Calculated properties

rhombohedral Zr3InF13 (space group #166)
functional: r2SCAN+rVV10
crystallographic density D_x: 4.27 g/cm³
E_coh: 5.67 eV per atom

rhombohedral Pd3CoS (space group #167)
functional: PBEsol
crystallographic density D_x: 10.21 g/cm³
formation energy with respect to competing phases: 101 meV/atom
density of states at the Fermi energy: 0.90 per eV per atom

tetragonal CrGe2 (space group #123)
functional: r2SCAN
crystallographic density D_x: 6.97 g/cm³
formation energy with respect to competing phases: 101 meV/atom
E_coh: 3.65 eV per atom
density of states at the Fermi energy: 0.21 per eV per atom

ZnGa6PbAs8 (space group F-43m)
functional: r2SCAN
crystallographic density D_x: 5.65 g/cm³
formation energy with respect to competing phases: 35 meV/atom
E_coh: 3.12 eV per atom
density of states at the Fermi energy: 0.02 per eV per atom

monoclinic Ir3WSi4 (space group #12)
functional: r2SCAN
crystallographic density D_x: 12.78 g/cm³
formation energy with respect to competing phases: 39 meV/atom

rhombohedral CdCN2 (space group #166)
functional: r2SCAN
crystallographic density D_x: 4.79 g/cm³
formation energy with respect to competing phases: -13 meV/atom
E_coh: 4.59 eV per atom

LuVBi2 (space group I4mm), no spin
functional: r2SCAN+rVV10
crystallographic density D_x: 10.45 g/cm³
E_coh: 4.06 eV per atom
density of states at the Fermi energy: 0.296 per eV per atom

tetragonal PtNi4Co3 (space group #123)
functional: r2SCAN
crystallographic density D_x: 11.10 g/cm³
formation energy with respect to competing phases: 35 meV/atom
E_coh: 4.84 eV per atom
density of states at the Fermi energy: 0.82 per eV per atom

Tl2UO6 (space group P321)
functional: r2SCAN+rVV10
crystallographic density D_x: 9.51 g/cm³
formation energy with respect to competing phases: 70 meV/atom
E_coh: 4.93 eV per atom

Cu2Ga5O2N (space group Cc)
functional: r2SCAN
crystallographic density D_x: 6.28 g/cm³
formation energy with respect to competing phases: 59 meV/atom
E_coh: 4.07 eV per atom

PtSi3 (space group R-3m)
functional: r2SCAN
crystallographic density D_x: 6.46 g/cm³
formation energy with respect to competing phases: 42 meV/atom
E_coh: 5.22 eV per atom
density of states at the Fermi energy: 0.17 per eV per atom

monoclinic Rh2SrSe4 (space group #13)
functional: r2SCAN
crystallographic density D_x: 6.52 g/cm³
formation energy with respect to competing phases: 33 meV/atom
E_coh: 4.27 eV per atom
density of states at the Fermi energy: 0.03 per eV per atom

GaC (space group P21/c)
functional: r2SCAN+rVV10
crystallographic density D_x: 4.66 g/cm³
formation energy with respect to competing phases: 50 meV/atom
E_coh: 5.32 eV per atom
density of states at the Fermi energy: 0.20 per eV per atom

triclinic In16O25 (space group #1), spin polarization neglected
functional: r2SCAN
crystallographic density D_x: 6.98 g/cm³
E_coh: 4.43 eV per atom

SrLaNiCoO6 (space group I-4)
functional: r2SCAN
crystallographic density D_x: 6.56 g/cm³
formation energy with respect to competing phases: 48 meV/atom
E_coh: 5.43 eV per atom

FeScSb2O6 (space group P21/c)
functional: r2SCAN+U+rVV10
crystallographic density D_x: 5.99 g/cm³
formation energy with respect to competing phases: 168 meV/atom

Tm7Te (space group Cmcm)
functional: r2SCAN
crystallographic density D_x: 9.32 g/cm³
formation energy with respect to competing phases: 11 meV/atom
density of states at the Fermi energy: 0.86 per eV per atom

Fe2RuPdP4 (space group P21/m)
functional: r2SCAN+rVV10
crystallographic density D_x: 7.16 g/cm³
formation energy with respect to competing phases: 95 meV/atom
E_coh: 4.86 eV per atom
density of states at the Fermi energy: 0.24 per eV per atom

CaFeIn3O4 (space group R-3m)
functional: r2SCAN
crystallographic density D_x: 5.38 g/cm³
formation energy with respect to competing phases: 163 meV/atom
E_coh: 4.41 eV per atom

orthorhombic Cu2Ac2O5 (space group #55)
functional: r2SCAN+U
crystallographic density D_x: 9.14 g/cm³
formation energy with respect to competing phases: -8 meV/atom

rhombohedral Co4Sc2H (space group #160)
functional: r2SCAN
crystallographic density D_x: 6.37 g/cm³
formation energy with respect to competing phases: 107 meV/atom
E_coh: 4.42 eV per atom
density of states at the Fermi energy: 0.61 per eV per atom

tetragonal Co2O5P (space group #91)
functional: r2SCAN
crystallographic density D_x: 4.42 g/cm³
formation energy with respect to competing phases: 16 meV/atom
E_coh: 5.15 eV per atom

cubic PtNiCo6 (space group #225)
functional: r2SCAN
crystallographic density D_x: 10.94 g/cm³
E_coh: 4.86 eV per atom
density of states at the Fermi energy: 0.687 per eV per atom

InAl3S6 (space group P31)
functional: r2SCAN
crystallographic density D_x: 2.82 g/cm³
formation energy with respect to competing phases: 13 meV/atom
E_coh: 4.21 eV per atom